{"formula": "Fm-3m TaC(100) on P-4m2 HgCdTe2(001) [zincblende (100)]", "xc": "r2SCAN+rVV10", "shortest nearest-neighbour distance across the interface [Å]": 2.91, "interface dipole potential [eV]": -0.87}
{"formula": "MgAg (110) on TiAl (101)", "xc": "r2SCAN+rVV10", "interfacial work of separation [J m⁻²]": 2.29, "shortest nearest-neighbour distance across the interface [Å]": 2.55, "Φ(MgAg) − Φ(TiAl) [eV]": -0.22}
{"formula": "Rh₂P (111) on Lu₂Si₂O₇ (110)", "xc": "r2SCAN+rVV10", "remark": "this method failed a lab check: work of separation", "interfacial work of separation [J m⁻²]": 0.99}
{"formula": "NdB₃O₆ (101̄) on InGaN₂ (100) [wurtzite (11-20)]", "xc": "r2SCAN+rVV10", "interfacial work of separation [J m⁻²]": 1.06, "shortest nearest-neighbour distance across the interface [Å]": 1.57, "interface dipole potential [eV]": -0.67}
{"formula": "crystalline NbPt on amorphous HfO₂", "xc": "r2SCAN meta-GGA", "remark": "a learned potential made the glass; this method failed its lab check", "metal gate effective work function [eV]": 4.217}
{"formula": "amorphous Al₀.₆Hf₀.₄O₁.₄₆N₀.₁₆/GaN insulator-semiconductor interface", "xc": "dielectric-dependent PBE0", "remark": "a learned potential made the glass", "calculated dielectric film band gap (E_g) [eV]": 6.114}
{"formula": "P-3m1 PtSe2(0001) on I-42d ZnSiAs2(110)", "xc": "r2SCAN+rVV10", "remark": "this method failed a lab check: work of separation", "interfacial work of separation [J m⁻²]": 0.27}
{"formula": "interface between Be and SiGe (100)", "xc": "r2SCAN with HSE06 band edges", "barrier height Φ_Bn [eV]": 0.77, "barrier height Φ_Bp [eV]": 0.26}